* Y$_{6}$AsS$_{5}$ (space group No. 12): DFT-r2SCAN (remark: metallic, and in good metals electrons carry most of the heat) B/G 1.87, compressional wave velocity 5.78 km s⁻¹, sound velocity v$_{T}$ (shear mode) 3.23 km s⁻¹, average acoustic velocity 3.60 km s⁻¹, θ$_{Debye}$ 384 K, theoretical minimum κ$_{L}$ 0.88 W/m·K